DFT results

Formula  Space group  System  Method  Result  experimental value
titania  C2/m, monoclinic  -  r²SCAN  formation enthalpy -3.28 eV per atom  TiO2 (TiO2 type): formation enthalpy -945 kJ/mol
ScRh3O6  R3, rhombohedral  temperature: 300, grain: 2  r²SCAN  phonon thermal conductivity κ_ph in the direction where it is highest, from the Boltzmann equation with r2SCAN at 300 K 30.02 W m-1 K-1; direction-averaged phonon thermal conductivity of the isotopically pure crystal at 300 K from the Boltzmann transport equation with r2SCAN 28.59 W m-1 K-1; four-phonon (4ph) share of scattering among the phonons responsible for heat transport at 300 K from the Peierls–Boltzmann equation in r2SCAN 2.4 %; phonon mean free path at 50% cumulative lattice thermal conductivity at 300 K (BTE, r2SCAN) 133.2 nm; aa component of the lattice thermal conductivity tensor at 300 K (BTE with r2SCAN force constants) 27.87 W m-1 K-1; lattice thermal conductivity along the b axis at 300 K (BTE, r2SCAN) 27.87 W m-1 K-1  -
ScMnCo2  Fm-3m, cubic  -  r²SCAN  net magnetization 1.11 μ_B/atom  -
Bi4SiTe7  P-3m1, trigonal  -  HSE06+D3  maximum phonon frequency ω_max at Γ (HSE06, no NAC) 241 cm⁻¹; HSE06 intensity of the strongest IR band as a share of the total IR intensity 58 %; integrated molar absorption coefficient of the strongest IR line at the HSE06 level 8803 km/mol per formula unit; volume-normalized sum of all IR mode intensities calculated with HSE06 41.56 km/mol per Å³; HSE06 frequency of the most intense IR mode 48 cm⁻¹  -